Relaxed structures from a DFT study of In on As's site in InGaAs2 (P-4m2)

They can include metastable forms and reference structures, such as a clean host or a free molecule. Learned potentials proposed many of the starting structures, and made any amorphous part.

A periodic cell (As127Ga64In65), relaxed in DD-r2SCAN (8% exact exchange):
256
Lattice="-16.578 0 11.8196 16.578 0 11.8196 0 16.578 -11.8196" pbc="T T T"
As 0.005 14.511 -10.209
Ga 2.079 14.513 -8.856
As -2.073 16.533 -7.5
In 0.007 12.435 -5.913
As 0.005 6.217 -4.325
As -4.151 10.361 -4.325
As 0.005 10.361 -4.325
As 4.16 10.359 -4.325
As -8.307 14.516 -4.332
As -4.153 14.511 -4.326
As 0.007 14.511 -4.326
As 4.161 14.516 -4.332
As 8.289 14.498 -4.314
Ga -2.073 10.361 -2.97
Ga 2.08 10.357 -2.97
Ga -10.364 14.502 -2.952
Ga -6.235 14.52 -2.981
Ga -2.073 14.514 -2.978
Ga 2.09 14.52 -2.981
Ga 6.218 14.502 -2.952
Ga 10.358 14.505 -2.952
As -2.073 8.289 -1.612
As 2.066 8.289 -1.604
As -6.246 12.449 -1.641
As -2.073 12.448 -1.63
As 2.1 12.449 -1.641
As 6.213 12.424 -1.592
As -2.073 16.573 -1.596
As 10.355 16.576 -1.601
In 0.024 4.094 -0.074
In -4.17 12.484 -0.073
In 0.024 12.484 -0.073
In 4.132 4.16 0.003
In -8.277 8.289 -0.004
In -4.134 8.289 -0.004
In -0.012 8.289 -0.004
In 4.131 8.289 -0.004
In 8.28 8.289 0.011
In -12.416 12.437 0.019
In -8.278 12.418 0.002
In 4.132 12.418 0.002
In 8.27 12.437 0.019
In 12.416 12.438 0.033
In -8.291 16.574 -0.001
In 4.145 16.574 -0.001
In 12.427 16.566 -0.007
As -4.146 6.147 1.503
As 0 6.147 1.503
As -4.146 10.431 1.503
As 0 10.431 1.503
As -4.145 2.06 1.576
As -0.001 2.06 1.576
As 4.14 2.08 1.588
As -8.247 6.231 1.61
As 4.101 6.231 1.61
As 8.263 6.22 1.608
As -8.247 10.347 1.61
As 4.101 10.347 1.61
As -12.409 10.358 1.608
As 8.263 10.358 1.608
As 12.423 10.357 1.613
As -12.428 14.514 1.601
As -8.286 14.499 1.588
As -4.145 14.518 1.576
As -0.001 14.518 1.576
As 4.14 14.499 1.588
As 8.282 14.514 1.601
As 12.427 14.511 1.61
Ga -2.073 1.995 2.94
Ga 2.064 2.074 2.943
Ga -2.073 6.044 2.866
Ga -6.142 6.212 2.944
Ga 1.996 6.211 2.944
Ga -6.142 10.366 2.944
Ga 1.996 10.367 2.944
Ga -2.073 10.534 2.866
Ga -6.21 14.505 2.943
Ga 2.064 14.505 2.943
Ga -2.073 14.583 2.94
Ga 6.209 2.073 2.953
Ga -10.324 6.222 2.959
Ga 6.178 6.222 2.959
Ga 10.341 6.218 2.964
Ga -14.487 10.36 2.964
Ga -10.324 10.356 2.959
Ga 6.178 10.356 2.959
Ga 10.341 10.36 2.964
Ga 14.505 10.353 2.964
Ga -10.355 14.505 2.953
Ga 6.209 14.505 2.953
Ga 10.353 14.513 2.963
Ga 14.505 14.479 2.962
In -2.073 8.289 4.037
As 2.075 0.011 4.316
As -2.073 4.039 4.284
As -6.204 4.145 4.31
As 2.058 4.145 4.31
As 6.201 4.146 4.314
As -10.257 8.289 4.329
As -5.948 8.289 4.338
As 1.802 8.289 4.338
As 6.111 8.289 4.329
As 10.318 8.289 4.325
As -14.496 12.436 4.317
As -10.347 12.432 4.314
As -6.204 12.433 4.31
As 2.058 12.433 4.31
As 6.201 12.432 4.314
As 10.35 12.436 4.317
As 14.505 12.417 4.322
As -2.073 12.539 4.284
As -6.221 16.567 4.316
As 2.075 16.567 4.316
In -8.296 0.013 5.904
In -4.148 0.005 5.907
In 0.002 0.005 5.907
In 4.15 0.013 5.904
In -12.42 4.143 5.905
In -8.274 4.148 5.908
In -4.127 4.126 5.892
In -0.019 4.126 5.892
In 4.128 4.148 5.908
In 8.274 4.143 5.905
In 12.425 4.143 5.906
In -16.558 8.289 5.904
In -12.364 8.289 5.902
In -8.126 8.289 5.891
In 3.98 8.289 5.891
In 8.218 8.289 5.902
In 12.412 8.289 5.904
In -12.42 12.435 5.905
In -8.274 12.43 5.908
In 4.128 12.43 5.908
In 8.274 12.435 5.905
In 12.425 12.435 5.906
In -4.127 12.452 5.892
In -0.019 12.452 5.892
In -8.296 16.565 5.904
In -4.148 16.573 5.907
In 0.002 16.573 5.907
In 4.15 16.565 5.904
In -3.948 8.289 6.191
In -0.198 8.289 6.191
As -12.417 2.062 7.488
As -8.289 2.08 7.506
As -4.144 2.072 7.511
As -0.002 2.072 7.511
As 4.143 2.08 7.506
As 8.271 2.062 7.488
As 12.425 2.067 7.493
As -12.418 6.218 7.494
As -8.266 6.223 7.5
As 4.12 6.223 7.499
As 8.272 6.218 7.494
As 12.427 6.217 7.495
As -8.266 10.355 7.5
As 4.12 10.355 7.499
As 8.272 10.36 7.494
As -4.144 14.506 7.511
As -0.002 14.506 7.511
As 4.143 14.498 7.506
As -4.138 6.131 7.59
As -0.008 6.131 7.59
As -4.138 10.447 7.59
As -0.008 10.447 7.59
Ga 10.343 2.058 8.838
Ga -14.498 6.221 8.85
Ga 10.352 6.221 8.85
Ga 10.352 10.357 8.85
Ga -10.36 2.076 8.867
Ga -6.22 2.073 8.868
Ga -2.073 2.065 8.873
Ga 2.074 2.073 8.868
Ga 6.214 2.076 8.867
Ga -10.352 6.224 8.859
Ga -6.235 6.198 8.908
Ga 2.089 6.198 8.908
Ga 6.206 6.224 8.858
Ga 14.505 6.217 8.85
Ga -10.352 10.354 8.858
Ga -6.235 10.38 8.908
Ga 2.089 10.38 8.908
Ga 6.206 10.354 8.858
Ga -2.073 14.513 8.873
Ga 2.074 14.505 8.868
Ga -2.073 6.164 8.951
Ga -2.073 10.414 8.951
As -10.362 0 10.224
As -6.223 0.002 10.219
As 2.077 0.002 10.219
As 6.216 0 10.224
As -14.478 4.129 10.179
As 10.332 4.129 10.179
As 14.505 4.13 10.189
As -10.365 4.154 10.228
As 6.219 4.154 10.227
As -10.363 8.289 10.228
As -6.219 8.289 10.241
As -2.073 8.289 10.247
As 2.073 8.289 10.241
As 6.217 8.289 10.228
As 10.366 8.289 10.216
As 6.219 12.424 10.227
As 2.077 16.576 10.219
As -6.23 4.129 10.256
As -2.073 4.103 10.289
As 2.084 4.129 10.256
As -6.23 12.449 10.256
As 2.084 12.449 10.256
As -2.073 12.475 10.289
In 12.408 4.094 11.746
In -12.433 0.004 11.818
In -4.151 0.012 11.812
In 0.005 0.012 11.812
In 8.287 0.004 11.818
In -8.308 4.141 11.839
In 4.162 4.141 11.839
In 8.3 4.16 11.822
In -4.148 8.289 11.838
In 0.002 8.289 11.838
In 4.152 8.289 11.83
In 0.005 16.566 11.812
In -4.162 4.14 11.853
In 0.016 4.14 11.853
In 0.016 12.438 11.853
As -8.296 2.064 13.42
As -4.151 2.067 13.43
As 0.005 2.067 13.43
As 4.15 2.064 13.42
As 8.292 2.08 13.408
As -4.155 6.221 13.432
As 0.009 6.221 13.432
As 4.169 6.22 13.428
As 0.009 10.357 13.432
Ga -6.225 2.065 14.783
Ga -2.073 2.099 14.782
Ga 2.079 2.065 14.783
Ga 6.223 2.073 14.773
Ga 10.368 2.074 14.763
Ga -2.073 6.225 14.784
Ga 2.091 6.218 14.783
As -10.362 0 16.127
As -2.073 0.045 16.139
As 6.216 0 16.127
As 10.357 0.011 16.136
As -6.228 4.142 16.136
As 2.082 4.142 16.137
As 6.231 4.146 16.133
As -2.073 4.161 16.141
As -2.073 8.289 16.146
As 2.114 8.289 16.145
In 0.007 4.143 17.726
As 0.007 2.067 19.313
Ga -2.073 2.064 20.662
Ga 2.09 2.058 20.658
As -2.073 0.005 22.043

A periodic cell (As127Ga64In65, charge +2), relaxed in r2SCAN:
256
Lattice="-16.6121 0 11.8449 16.6121 0 11.8449 0 16.6121 -11.8449" pbc="T T T"
As -0.002 14.529 -10.253
Ga 2.041 14.524 -8.86
In -0.01 12.46 -5.915
In 4.147 12.465 -5.912
As -0.004 6.232 -4.326
As -4.15 10.381 -4.326
As 0 10.381 -4.324
As 4.151 10.39 -4.322
As -8.326 14.505 -4.334
As -4.162 14.536 -4.325
As -0.006 14.538 -4.321
As 4.149 14.539 -4.316
As 8.309 14.539 -4.316
Ga -2.078 6.231 -2.963
Ga 2.073 6.252 -2.971
Ga -2.076 10.382 -2.963
Ga 2.075 10.391 -2.962
Ga 6.229 10.435 -2.964
Ga -6.249 14.487 -2.985
Ga -2.087 14.529 -2.961
Ga 2.07 14.537 -2.956
Ga 10.388 14.537 -2.956
Ga 6.229 14.55 -2.957
As -2.077 8.306 -1.602
As 2.072 8.315 -1.599
As -6.22 12.438 -1.603
As -2.072 12.457 -1.599
As 2.075 12.463 -1.598
As 6.229 12.489 -1.593
In -4.157 4.152 0.002
In -0.011 4.165 -0.003
In 4.137 4.213 -0.017
In -4.151 8.304 -0.002
In -0.004 8.308 -0.002
In 4.147 8.323 -0.002
In 8.311 8.323 -0.002
In -8.291 12.399 -0.017
In -4.143 12.447 -0.003
In 0.003 12.46 0.002
In 4.15 12.465 0
In 8.308 12.465 0
In 12.455 12.46 0.002
As -4.157 2.075 1.601
As -0.002 2.083 1.592
As 4.165 2.15 1.623
As -8.304 6.221 1.599
As -4.151 6.229 1.596
As -0.006 6.233 1.598
As 4.147 6.253 1.61
As 8.311 6.253 1.61
As -12.465 10.359 1.61
As -8.301 10.359 1.61
As -4.148 10.379 1.598
As -0.003 10.383 1.596
As 4.15 10.391 1.599
As 8.308 10.391 1.599
As 12.461 10.383 1.596
As -12.447 14.462 1.623
As -8.32 14.462 1.623
As -4.152 14.529 1.592
As 0.003 14.537 1.601
As 4.151 14.538 1.6
As 8.307 14.538 1.6
As 12.455 14.537 1.601
Ga -6.237 2.074 2.966
Ga -2.088 2.075 2.964
Ga 2.041 2.089 2.985
Ga 6.229 2.082 3.009
Ga -6.228 6.235 2.955
Ga -2.08 6.231 2.962
Ga 2.065 6.237 2.961
Ga 6.229 6.235 2.962
Ga -10.383 10.377 2.962
Ga -6.219 10.375 2.961
Ga -2.074 10.381 2.962
Ga 2.073 10.377 2.955
Ga 6.229 10.375 2.952
Ga 10.384 10.378 2.955
Ga 14.532 10.381 2.962
Ga -10.383 14.53 3.009
Ga -6.195 14.524 2.985
Ga -2.066 14.537 2.964
Ga 2.083 14.538 2.966
Ga 6.229 14.533 2.955
Ga 10.375 14.538 2.966
Ga 14.525 14.537 2.964
As -2.078 0 4.324
As 2.077 0 4.322
As -6.22 4.157 4.316
As -2.075 4.152 4.322
As 2.074 4.163 4.331
As 6.229 4.164 4.339
As -10.383 8.307 4.324
As -6.222 8.306 4.322
As -2.077 8.306 4.322
As 2.067 8.306 4.322
As 6.229 8.305 4.324
As 10.391 8.306 4.322
As -14.538 12.449 4.331
As -10.383 12.448 4.339
As -6.228 12.449 4.331
As -2.079 12.46 4.322
As 2.066 12.456 4.316
As 6.229 12.453 4.313
As 10.392 12.456 4.316
As 14.537 12.461 4.322
In -4.159 0 5.922
In -0.008 0 5.927
In 4.143 0 5.937
In 8.315 0 5.937
In 4.147 4.147 5.933
In 8.311 4.147 5.933
In -12.462 4.191 5.898
In -8.304 4.191 5.898
In -4.153 4.157 5.921
In -0.01 4.152 5.929
In 12.468 4.152 5.929
In -12.467 8.326 5.91
In -8.299 8.326 5.91
In -4.149 8.307 5.921
In -0.005 8.305 5.921
In 4.145 8.286 5.91
In 8.313 8.286 5.91
In 12.463 8.305 5.921
In 16.607 8.307 5.921
In 4.15 12.421 5.898
In 8.308 12.421 5.898
In -8.301 12.465 5.933
In -4.144 12.46 5.93
In -0.001 12.455 5.921
In 12.459 12.455 5.921
As -12.441 2.108 7.511
As -8.326 2.108 7.511
As -4.162 2.077 7.52
As -0.006 2.075 7.524
As 4.149 2.073 7.528
As 8.309 2.073 7.528
As 12.464 2.075 7.524
As -4.15 6.232 7.519
As 0 6.231 7.521
As 4.151 6.222 7.523
As 8.307 6.222 7.523
As 12.458 6.231 7.521
As -12.463 6.254 7.512
As -8.303 6.254 7.512
As -8.305 10.39 7.523
As -4.154 10.381 7.521
As -0.004 10.381 7.519
As 4.149 10.358 7.512
As 8.309 10.358 7.512
As -4.148 14.537 7.524
As 0.008 14.535 7.52
As 4.172 14.505 7.511
Ga -14.518 2.125 8.86
Ga -6.249 2.125 8.86
Ga -2.087 2.083 8.884
Ga 2.07 2.075 8.889
Ga 6.229 2.062 8.888
Ga 10.388 2.075 8.889
Ga 14.545 2.083 8.884
Ga -10.383 2.358 8.911
Ga -2.076 6.231 8.882
Ga 2.075 6.222 8.883
Ga 6.229 6.177 8.881
Ga 10.383 6.222 8.883
Ga -6.227 6.252 8.874
Ga -10.383 6.369 8.855
Ga 6.229 10.243 8.855
Ga -6.229 10.391 8.883
Ga -2.078 10.382 8.882
Ga 2.073 10.36 8.874
Ga 10.385 10.36 8.874
Ga 6.229 14.254 8.911
Ga -2.067 14.529 8.884
Ga 2.095 14.487 8.86
In -10.383 0 10.02
As -6.289 0 10.194
As -2.106 0 10.24
As 2.06 0 10.25
As 10.398 0 10.25
As 2.075 4.15 10.247
As 10.383 4.15 10.247
As -14.546 4.174 10.242
As -6.22 4.174 10.242
As -2.072 4.155 10.245
As 14.53 4.155 10.245
As -6.226 8.315 10.246
As -2.077 8.306 10.243
As 2.072 8.297 10.246
As 10.386 8.297 10.246
As 2.066 12.438 10.242
As -6.229 12.463 10.247
As -2.082 12.457 10.245
As 6.229 0 10.254
As 6.229 4.123 10.252
As -10.383 4.357 10.263
As 6.229 8.225 10.255
As -10.383 8.387 10.255
As 6.229 12.255 10.263
In -0.02 0 11.85
In 4.144 0 11.846
In 8.314 0 11.846
In 12.478 0 11.85
In 4.15 4.147 11.845
In 8.308 4.147 11.845
In -8.291 4.213 11.828
In -4.143 4.165 11.842
In 0.003 4.152 11.847
In -4.151 8.308 11.843
In -0.004 8.304 11.843
In 4.147 8.289 11.842
In 8.311 8.289 11.842
In -0.011 12.447 11.842
In 4.137 12.399 11.828
In -16.591 0 11.853
In -4.176 0 11.853
In -12.669 0 12.065
In -8.097 0 12.065
As -4.152 2.083 13.437
As 0.003 2.075 13.446
As 4.151 2.074 13.445
As 8.307 2.074 13.445
As -4.148 6.233 13.443
As -0.003 6.229 13.441
As 4.15 6.221 13.444
As -0.006 10.379 13.443
As -8.32 2.15 13.468
Ga -6.195 2.089 14.83
Ga -2.066 2.075 14.809
Ga 2.083 2.074 14.811
Ga 6.229 2.079 14.8
Ga -6.219 6.237 14.806
Ga -2.074 6.231 14.806
Ga 2.074 6.235 14.8
Ga 6.229 6.237 14.797
Ga 2.065 10.375 14.806
As -10.383 0 16.186
As -6.232 0 16.167
As -2.076 0 16.169
As 2.087 0 16.184
As 6.229 0 16.162
As 10.372 0 16.184
As -6.228 4.163 16.176
As -2.079 4.152 16.166
As 2.066 4.157 16.161
As 6.229 4.159 16.158
As -2.077 8.306 16.167
As 2.067 8.306 16.167
In -4.146 0 17.772
In 0.005 0 17.767
In 4.174 0 17.776
In 8.284 0 17.776
In -0.001 4.157 17.766
As 0.008 2.077 19.365
As 2.135 0 22.039
As -2.048 0 22.084

A periodic cell (As127Ga64In65, charge +1, net moment 1 μB), relaxed in r2SCAN:
256
Lattice="-16.6121 0 11.8449 16.6121 0 11.8449 0 16.6121 -11.8449" pbc="T T T"
As 0.008 14.534 -10.251
Ga -2.079 14.539 -8.885
Ga 2.048 14.52 -8.851
In -4.159 12.463 -5.922
In -0.014 12.457 -5.91
In 4.143 12.46 -5.903
As -8.315 14.487 -4.368
As -0.001 6.227 -4.327
As -4.153 10.385 -4.328
As -0.003 10.378 -4.32
As 4.149 10.385 -4.316
As -4.174 14.542 -4.318
As -0.013 14.538 -4.316
As 4.147 14.539 -4.312
As 8.311 14.539 -4.312
Ga -2.074 6.23 -2.963
Ga -2.08 10.382 -2.963
Ga 2.073 10.384 -2.958
Ga 6.229 10.423 -2.959
Ga -6.27 14.505 -2.981
Ga -2.097 14.534 -2.959
Ga 2.065 14.537 -2.954
Ga 6.229 14.547 -2.954
Ga 10.393 14.537 -2.954
As -2.077 8.306 -1.604
As 2.073 8.307 -1.599
As -6.23 12.447 -1.603
As -2.081 12.459 -1.6
As 2.071 12.46 -1.597
As 6.229 12.483 -1.593
In -4.15 4.153 -0.001
In 0.001 4.158 -0.003
In 4.154 4.194 -0.018
In -4.149 8.31 -0.004
In -0.005 8.302 -0.004
In 4.148 8.314 -0.002
In 8.31 8.314 -0.002
In -8.308 12.417 -0.019
In -4.155 12.454 -0.003
In -0.004 12.459 0
In 4.148 12.462 -0.001
In 8.31 12.462 -0.001
As -4.149 2.075 1.596
As 0.008 2.078 1.594
As -8.302 6.227 1.595
As -4.145 6.234 1.59
As -0.003 6.228 1.599
As 4.15 6.242 1.607
As 8.308 6.243 1.607
As -12.462 10.37 1.607
As -8.304 10.37 1.607
As -4.151 10.384 1.599
As -0.009 10.379 1.59
As 4.147 10.385 1.595
As 8.31 10.385 1.595
As 12.467 10.378 1.59
As -4.163 14.534 1.593
As -0.005 14.537 1.596
As 4.15 14.537 1.597
As 8.308 14.537 1.596
As 12.463 14.537 1.596
As 4.158 2.156 1.652
As -12.454 14.456 1.652
As -8.314 14.455 1.651
Ga -6.221 6.238 2.946
Ga 2.067 10.374 2.947
Ga 6.229 10.376 2.948
Ga 10.391 10.374 2.946
Ga -2.079 2.073 2.96
Ga 2.048 2.093 2.994
Ga 6.228 2.1 3.022
Ga -2.078 6.229 2.962
Ga 2.069 6.234 2.962
Ga 6.229 6.236 2.965
Ga 10.389 6.234 2.962
Ga -10.383 10.376 2.965
Ga -6.223 10.378 2.962
Ga -2.076 10.383 2.962
Ga 14.534 10.383 2.962
Ga -10.384 14.512 3.022
Ga -6.203 14.52 2.994
Ga -2.075 14.539 2.96
Ga 2.076 14.539 2.958
Ga 6.229 14.535 2.954
Ga 10.382 14.539 2.958
As -2.078 0 4.325
As 2.076 0 4.33
As -2.077 4.149 4.324
As -6.213 4.162 4.299
As 2.069 4.166 4.343
As -10.383 8.305 4.323
As -6.223 8.307 4.32
As -2.077 8.306 4.322
As 2.069 8.306 4.32
As 6.229 8.307 4.323
As 10.389 8.305 4.32
As -14.543 12.446 4.343
As -6.223 12.446 4.342
As 6.229 12.45 4.304
As 10.4 12.45 4.299
As -2.077 12.464 4.324
As 2.059 12.45 4.3
As 14.535 12.464 4.324
As 6.229 4.176 4.358
As -10.383 12.436 4.358
In -4.162 0 5.92
In -0.008 0 5.929
In 4.146 0 5.938
In 8.311 0 5.938
In -4.159 4.149 5.922
In -8.294 4.194 5.879
In -0.014 4.155 5.935
In 4.143 4.152 5.942
In 8.315 4.152 5.942
In 12.472 4.155 5.935
In -12.466 8.322 5.913
In -8.3 8.322 5.913
In -4.151 8.305 5.921
In -0.003 8.307 5.921
In 4.146 8.29 5.913
In 8.312 8.29 5.913
In 12.461 8.307 5.921
In 16.609 8.305 5.921
In 4.14 12.419 5.879
In 8.318 12.418 5.879
In -8.297 12.46 5.942
In -4.14 12.457 5.935
In 0.005 12.463 5.923
As -12.45 2.125 7.478
As -8.315 2.125 7.477
As -4.174 2.07 7.526
As -0.014 2.074 7.528
As 4.147 2.073 7.533
As 8.311 2.073 7.533
As 12.472 2.074 7.528
As -12.461 6.248 7.508
As -8.305 6.249 7.508
As -4.153 6.228 7.517
As -0.003 6.234 7.524
As 4.149 6.227 7.529
As 8.308 6.227 7.529
As 12.461 6.234 7.524
As -8.304 10.385 7.529
As -4.152 10.378 7.524
As -0.001 10.385 7.517
As 4.151 10.364 7.508
As 8.307 10.364 7.508
As -4.141 14.538 7.528
As 0.02 14.542 7.527
As 4.162 14.488 7.478
Ga -14.496 2.106 8.864
Ga -6.27 2.107 8.864
Ga -2.097 2.078 8.886
Ga 2.065 2.075 8.891
Ga 6.229 2.065 8.89
Ga 10.393 2.075 8.89
Ga -10.382 2.291 8.867
Ga -14.534 6.241 8.873
Ga -6.232 6.242 8.873
Ga -2.08 6.23 8.882
Ga 2.073 6.228 8.887
Ga 6.229 6.189 8.886
Ga 10.385 6.228 8.887
Ga -10.383 6.338 8.863
Ga 6.229 10.274 8.863
Ga -6.227 10.384 8.887
Ga -2.074 10.382 8.882
Ga 2.078 10.371 8.873
Ga 10.38 10.37 8.873
Ga 6.23 14.321 8.867
Ga -2.057 14.534 8.886
Ga 2.116 14.506 8.864
In -10.384 0 10.043
As -6.368 0 10.224
As -2.135 0 10.248
As -14.536 4.164 10.242
As -6.23 4.165 10.242
As -2.081 4.153 10.245
As 2.071 4.152 10.248
As 10.387 4.152 10.248
As 14.539 4.153 10.245
As -10.383 4.306 10.238
As -6.227 8.307 10.246
As -2.077 8.306 10.241
As 2.073 8.306 10.246
As 10.385 8.305 10.246
As 6.229 12.306 10.238
As 2.076 12.448 10.242
As -6.225 12.46 10.248
As -2.073 12.459 10.245
As 2.05 0 10.252
As 6.229 0 10.255
As 10.408 0 10.252
As 6.229 4.129 10.252
As 6.229 8.242 10.253
As -10.383 8.37 10.253
In -16.535 0 11.843
In -4.232 0 11.843
In -0.04 0 11.845
In 4.139 0 11.844
In 8.319 0 11.844
In 12.497 0 11.845
In -8.308 4.195 11.826
In -4.155 4.159 11.842
In -0.004 4.153 11.844
In 4.148 4.15 11.844
In 8.31 4.15 11.844
In -4.149 8.302 11.841
In -0.005 8.31 11.841
In 4.148 8.298 11.843
In 8.31 8.298 11.843
In 4.154 12.418 11.827
In -4.15 12.459 11.844
In 0.001 12.454 11.842
In -12.504 0 12.079
In -8.257 0 12.08
As -4.163 2.078 13.438
As -0.005 2.075 13.441
As 4.15 2.075 13.441
As 8.308 2.075 13.441
As -4.151 6.228 13.444
As -0.009 6.234 13.435
As 4.148 6.227 13.44
As -0.003 10.384 13.444
As -8.314 2.157 13.496
Ga -6.203 2.092 14.839
Ga -2.075 2.073 14.805
Ga 2.076 2.073 14.803
Ga 6.229 2.077 14.799
Ga 10.382 2.073 14.803
Ga -2.076 6.229 14.807
Ga 2.067 6.238 14.791
Ga 6.229 6.236 14.792
Ga 2.069 10.379 14.807
As 2.059 4.162 16.145
As 6.229 4.163 16.149
As -10.383 0 16.187
As -6.23 0 16.174
As -2.076 0 16.17
As 2.085 0 16.173
As 6.229 0 16.161
As 10.373 0 16.173
As -2.077 4.148 16.168
As -6.223 4.166 16.187
As -2.077 8.306 16.167
As 2.069 8.307 16.165
In 4.14 4.193 17.724
In -4.146 0 17.774
In 0.008 0 17.765
In 4.168 0 17.775
In 8.29 0 17.775
In 0.005 4.149 17.767
As 0.02 2.07 19.372
Ga -2.057 2.078 20.731
As -2.019 0 22.093
As 2.214 0 22.071
